r2SCAN+SOC run on Ag3Pt2 in No. 84, (110) facet, slab thickness = 8.9 Å (remark: doubtful: it includes the strain energy of another functional's geometry) finished: surface energy σ = 1.6 J/m²